{"compound": "ZnInGaO4 (indium gallium zinc oxide)", "space_group": "R3m, #160", "system": "vacant O lattice site, 1×10^20 uncharged defects per cm³ at O positions with 1 Zn and 3 In in the first shell, ordered lattice, mean over all directions", "method": "PBEsol (partly with r²SCAN force constants) + T-matrix and Boltzmann transport", "remark": "the same calculation in r2SCAN missed its lab check; the real, disordered material conducts heat much less well; a lower structure may have been missed; this charge state may not be the stable one", "lattice thermal conductivity at 300 K (free paths limited by boundaries to 20 nm) [W/(m K)]": 4.70, "lattice thermal conductivity at 300 K (free paths limited by boundaries to 100 nm) [W/(m K)]": 7.20, "lattice thermal conductivity at 300 K (free paths limited by boundaries to 1000 nm) [W/(m K)]": 10.6}
{"compound": "cubic indium(III) phosphide", "space_group": "F-43m, #216", "system": "O(P) center, neutral charge state, 1 unpaired electron, defect concentration 1 × 10²⁰ cm⁻³", "method": "r²SCAN + T-matrix and Boltzmann transport", "remark": "this method missed its lab check; leaves out scattering by the defect's spin or reorientation", "lattice thermal conductivity at 300 K (with only the defect's mass change) [W/(m K)]": 61.8, "lattice thermal conductivity at 300 K (with only the defect's force-constant change) [W/(m K)]": 41.0}
{"compound": "β-gallium(III) oxide", "space_group": "C2/m, #12", "system": "Sn(Ga) center, Ga(oct) site, q = +1, N_def = 1×10²⁶ m⁻³, no scattering by free electrons or holes, cell edges a > c > b", "method": "PBEsol (partly with r²SCAN force constants) + T-matrix and Boltzmann transport", "remark": "the same calculation in r2SCAN missed its lab check on dopants that give free carriers; the defect's scattering is probably a little low", "lattice thermal conductivity at 300 K (along a) [W/(m K)]": 12.0, "lattice thermal conductivity at 300 K (along b) [W/(m K)]": 20.0, "lattice thermal conductivity at 300 K (perpendicular to a and b) [W/(m K)]": 15.8}
{"compound": "wurtzite gallium(III) nitride", "space_group": "P63mc, #186", "system": "Mn(Ga) center, charge state -1, 5 unpaired electrons, free-carrier scattering neglected, directionally averaged", "method": "PBEsol (partly with r²SCAN force constants) + T-matrix and Boltzmann transport", "remark": "the same calculation in r2SCAN missed its lab check on dopants that give free carriers; the defect's scattering is probably a little low; leaves out scattering by the defect's spin or reorientation", "lattice thermal conductivity at 300 K (1e17 defects/cm³) [W/(m K)]": 224, "lattice thermal conductivity at 300 K (1e18 defects/cm³) [W/(m K)]": 223, "lattice thermal conductivity at 300 K (1e19 defects/cm³) [W/(m K)]": 213, "lattice thermal conductivity at 300 K (1e20 defects/cm³) [W/(m K)]": 157, "lattice thermal conductivity at 300 K (1e21 defects/cm³) [W/(m K)]": 70.0}